DFT results

crystal, space group, functional, remark, m_h* (harmonic average over directions) [m_e]
Ga2AlSbO7, #8, DFT-PBEsol, -, 3.364
Sn2VTiO8, #71, r2SCAN+D3(BJ)-ATM, doubtful, 3.037
SrB2C2, #140, PBEsol+D3(BJ), doubtful: the gap is so narrow that the bands may be inverted, 0.524
YSc4InN6, Pmmm, DFT (r2SCAN), -, 0.427